formula & symmetry & case & method & remark & result \\
\hline
HfSiC2 & P63mc, #186 & Sb_Si center (site 2 of 2), 1/12 substitution & hybrid DFT (HSE06) & doubtful: it includes the strain energy of another functional's geometry & substitution energy E_sub 1.89 eV \\
CaCuBi & P4/nmm & Sb substituting for Bi, 1 in 8 & DFT (r2SCAN) & - & density of states N(E) averaged over approximately E_F ± 0.4 eV 0.116 states/eV per atom \\
Y3IrRhPtZn3 & P3, #143 & Rh_i^{0} center, 27 atoms per supercell, pure elements as reference & DFT-PBEsol & - & formation enthalpy 1.40 eV \\
CaZnP & C2/m & (110) surface, 14.9 Å film & BEEF-vdW & - & computed bandgap energy 0.00 eV \\
MgZrGa2 & P4/mmm, #123 & Si_Ga center, 1/16 substitution & hybrid DFT (HSE06) & - & density of states N(E) averaged over approximately E_F ± 0.4 eV 0.279 states/eV per atom \\
Ta4CS5 & C2/m, #12 & - & PET-OMAD-S (machine-learned potential) & without LO-TO splitting & highest optical phonon frequency at Γ 757 cm^-1 \\
ScAuGa(11-20) slab & P63/mmc, #194 & slab thickness = 6.6 Å & r²SCAN+SOC & doubtful: it includes the strain energy of another functional's geometry & γ_surf 1.62 J m⁻² \\
orthorhombic magnesium germanium nitride & - & Bi_Mg center, 1/8 substitution & DFT (LDA) & - & net spin magnetic moment per cell 0.999 Bohr magnetons; max. atomic spin moment m_s 0.391 Bohr magnetons \\
potassium tetrachloroferrate(III) & P21/c, #14 & (001) slab, slab thickness = 14.6 Å & DFT (r2SCAN) & - & computed bandgap energy 2.07 eV \\
ScNi4Zn & F-43m & neutral Ni vacancy, 24-atom cell, from the pure elements & DFT (r2SCAN) & - & formation enthalpy 1.61 eV \\
Hf3ZrS5Se3 & P3m1, #156 & vanadium substituting for hafnium (site 2 of 3), 1/9 substitution & r²SCAN+D3(BJ) & - & substitution energy E_sub 3.12 eV \\
CaLa2Se4 & P2/m, #10 & Bi_Ca center, 1/4 substitution & hybrid DFT (HSE06) & doubtful & computed largest gap near E_F 2.030 eV; net spin magnetic moment per cell 0.000 Bohr magnetons; max. atomic spin moment m_s 0.004 Bohr magnetons \\
CaMn2NAs & Cmcm, #63 & V_Ca^{0} center, 30 atoms per supercell, pure elements as reference & DFT (LDA) & doubtful: it includes the strain energy of another functional's geometry & formation enthalpy 4.46 eV \\
Co3Ag2Cu2(11-20) slab & R3m, #160 & slab thickness = 3.9 Å & DFT (r2SCAN) & - & net magnetic moment μ 0.82 Bohr magnetons per atom \\
CuAsSe & Pnma & - & r²SCAN+SOC & - & density of states N(E) averaged over approximately E_F ± 0.4 eV 0.129 states/eV per atom \\
Ga2GeO5 & Cmcm & (010) surface, 9.8 Å film & DFT-PBEsol & - & IP 7.79 eV \\